LiCa5Zn5Sn (space group Imm2, orthorhombic); SG4 (remark: doubtful: the cell and its end members may not have kept one structure); formation energy referenced to the Immm phases of Ca6Zn5Sn and Li6Zn5Sn: 24.46 meV atom⁻¹